Calculated properties

Task: estimate the r2SCAN-L result for rhombohedral ZrTiPd2Si2 (No. 160).
Answer: electron effective mass 1.00 electron masses

Task: estimate the r2SCAN+D3(BJ) result for rhombohedral CaPO3 (No. 148).
Answer: electron effective mass 0.44 electron masses

Task: estimate the DFT-LDA result for β-beryllium monoxide (biaxial ε∥ = +1%, (100) plane).
Answer: electron effective mass 0.60 electron masses

Q: What does rSCAN give for rhombohedral Ba2LaTaO6 (No. 148) (ε = +1.5% along [1-100], all other strain components zero) (remark: doubtful)?
A: The electron effective mass is 0.83 electron masses.

Task: estimate the r²SCAN result for monoclinic K3AsP2 (No. 15) (+1.6% uniaxial strain parallel to [100]) (remark: doubtful).
Answer: electron effective mass 1.70 electron masses

Task: estimate the HSE06+D3(BJ) result for orthorhombic V2Se5 (No. 59).
Answer: electron effective mass 0.84 electron masses

Task: estimate the GGA-PBEsol result for trigonal Zn3STe2 (No. 156) (+0.5% uniaxial strain parallel to [1-100]) (remark: doubtful: the gap is so narrow that the bands may be inverted).
Answer: electron effective mass 0.11 electron masses

Q: What does TASK give for C2H7N3O2 (P-1)?
A: The electron effective mass is 4.02 electron masses.